DFT results

| Formula | System | Theory | Remark | Result |
|---|---|---|---|---|
| Si(100)-(2×1), with one Cl on each dimer atom | etch step (*Si)2GeCl2 + HCl(g) → (*Si)GeCl3 + *SiH (HCl breaking the Ge-Si back bond; once the site has reacted with 1 Cl2; Ge in place of the reacting Si atom), 1.18 nm² cell | r2SCAN+rVV10 | includes the strain of a crowded layer | r(Ge–Cl) for the newly formed bond, product 2.16 Å; r(Si–H) for the newly formed bond, product 1.48 Å |
| hydrogen-passivated Si<sub>0.5</sub>Ge<sub>0.5</sub>(100)-(2×1) surface with a single H on every dimer atom | reaction Ge-H* + BCl3 → Ge-Cl* + BHCl2, 1.22 nm² supercell | r2SCAN+rVV10 | one random arrangement of the alloy | d_Ge-Cl (new bond, product state) 2.19 Å |
| Ge(100)-(2×1), with one H on each dimer atom | etch step (*Ge)2(*GeH)GeH + HCl(g) → (*Ge)2GeHCl + *GeH2 (HCl breaking the Ge-Ge dimer bond), 1.28 nm² cell | r2SCAN+rVV10 | - | length of the new germanium–chlorine bond in the reaction product 2.19 Å; length of the new germanium–hydrogen bond in the reaction product 1.53 Å |
| β-Si<sub>3</sub>N<sub>4</sub>(0001) (NH<sub>2</sub>: 6.0 nm⁻², NH: 6.0 nm⁻²) | etch step (*N)2(*NH)GeF + HCl(g) → (*N)2GeClF···*NH2 (HCl adding across the Ge-N back bond (to *NH); Ge in place of the reacting Si atom), 1.50 nm² surface cell | r2SCAN+rVV10 | - | length of the new germanium–chlorine bond in the reaction product 2.46 Å; length of the new nitrogen–hydrogen bond in the reaction product 1.05 Å |